First-principles data

At the HSE06 ΔSCF on r²SCAN+rVV10 geometries level, a surface F atom (bonded to Hf; 0.5 Å below the adsorbate-free surface's top heavy atom) beside intact adsorbed WF6 on monoclinic HfO2 (-111) surface after fluorination (18.3 × 10¹⁴ F atoms/cm²) (adsorbate coverage of 0.76 per nm²) (remark: its lab check passed, but had no case like this; the surface is metastable, as it has a lower form; a bond of the surface opens) shows a BE(F 1s) relative to E_vac of the surface prior to adsorption (single-line experimental calibration) of 691.20 eV.